Crystal	System	Method	Remark	Result
surface reaction SiCl3I(a) → SiCl3(a) + I(a) on the Si termination of hexagonal MoSi2(10-11)	-	harmonic transition-state theory on RPBE//rev-vdW-DF2	the surface itself rearranges	lg(k_rev/s⁻¹) at 300 °C, site-normalised, unit coverages 2.2
surface reaction Zn(acac)(ads) → Zn(ads) + acac(ads) on Mo(110)	acac: acetylacetonate	harmonic transition-state theory on optB88-vdW//rev-vdW-DF2	the same calculation in rev-vdW-DF2 missed its lab check on barriers; no saddle, as the path falls straight to the products; a reactant or product has no intact minimum	lg(k_rev/s⁻¹) at 300 °C, site-normalised, unit coverages 9.6
the reaction N2H4* + Cl* → NH2NH* + HCl* on Ru(0001) precovered with 6.9 Cl per nm²	1.02 nm² cell	harmonic transition-state theory on optB88-vdW//rev-vdW-DF2	the same calculation in rev-vdW-DF2 missed its lab check on clean surfaces' barriers; an adsorbed state may be short-lived; the barrier may be too high, as the path starts above the reactants' lowest state	lg(k_rev/s⁻¹) at 300 °C, site-normalised, unit coverages 10.1
reaction SiOCH(CH3)2* → CH3CH(CH3)O* + Si* on Si-terminated C54-TiSi2(111)	-	harmonic transition-state theory on r2SCAN+rVV10//rev-vdW-DF2	the same calculation in rev-vdW-DF2 missed its lab check on barriers; the surface itself rearranges	lg(k_rev/s⁻¹) at 300 °C, site-normalised, unit coverages 3.2
*Al(C2H5)Br → *AlBr + *C2H5 on the Al-terminated (110) facet of Al3Ta	-	harmonic transition-state theory on rev-vdW-DF2	this method missed its lab check on barriers; the surface itself rearranges; the saddle has no imaginary mode on a rigid slab	lg(k_rev/s⁻¹) at 300 °C, site-normalised, unit coverages 10.2
the reaction MoF6* + H* → MoF5* + HF* on Mo/N-terminated β-Mo2N(001)	-	harmonic transition-state theory on optB88-vdW//rev-vdW-DF2	the same calculation in rev-vdW-DF2 missed its lab check on barriers; the saddle has no imaginary mode on a rigid slab; a lower path, on which other bonds change too, may exist; a lower minimum than the products' lies just after the saddle	lg(k_rev/s⁻¹) at 300 °C, site-normalised, unit coverages -5.4
the reaction SiCl4* → SiCl3* + Cl* on Si-terminated IrSi(011) (axes b < a < c)	-	harmonic transition-state theory on RPBE//rev-vdW-DF2	-	lg(k_rev/s⁻¹) at 300 °C, site-normalised, unit coverages -8.4; log10 of the probability of reaction per surface impingement from the gas at 300 °C -15.6
surface step TiHBr3* + H* → TiBr3* + H2* on γ-TiAl(110) terminated by Al	-	harmonic transition-state theory on r2SCAN+rVV10//rev-vdW-DF2	the same calculation in rev-vdW-DF2 missed its lab check on barriers; the energy of spin polarization is rev-vdW-DF2's; the saddle is only one stage's, and another may be higher; a lower path, on which other bonds change too, may exist; DFT didn't follow the whole path; the slab's lower magnetic state isn't used	lg(k_rev/s⁻¹) at 300 °C, site-normalised, unit coverages 6.7
the reaction CH2C(CH)N* → CH2CCH* + N* on Al-terminated θ-CuAl2(001)	-	harmonic transition-state theory on rev-vdW-DF2	this method missed its lab check on barriers	lg(k_rev/s⁻¹) at 300 °C, site-normalised, unit coverages -3.9